First-principles data

formula & case & functional & remark & reaction energy per molecule (from the uncoated surface and the gas, negative if favourable) [eV] & work function of the uncoated surface [eV] \\
\hline
bare Au(111) & ordered monolayer of the alkyne C12H5F17 (R-C≡CH → RCC* + ½ H2, R = 1H,1H,2H,2H-perfluorodecyl), 2.75 molecules per nm², 1 per cell & r2SCAN+rVV10 on rev-vdW-DF2 geometries & not checked against measurements; without the herringbone reconstruction & -0.83 & 5.28 \\